Compound, Space group, Theory, Result, lab value
CaIrF6, "R-3, no. 148", the RPA on formation and cohesion (on r2SCAN's orbitals), cohesive energy by the RPA 4.10 eV per atom; formation energy by the RPA -2.46 eV per atom, -
TaZn2Al, "P4/mmm, no. 123", the RPA on formation and cohesion (on r2SCAN's orbitals), cohesive energy by the RPA 3.56 eV per atom; formation energy by the RPA -0.19 eV per atom, -
GaTi3N2, P63/mmc, the RPA on formation and cohesion (on r2SCAN's orbitals), cohesive energy by the RPA 5.74 eV per atom, -
InN, "F-43m, no. 216", the RPA on formation and cohesion (on r2SCAN's orbitals), cohesive energy by the RPA 3.65 eV per atom, InN (P63mc): cohesive energy = 3.86 eV per atom (heats of formation)